Computed values

Al4AsP3 in P-43m, #215 by GGA-PBE → K0 79 GPa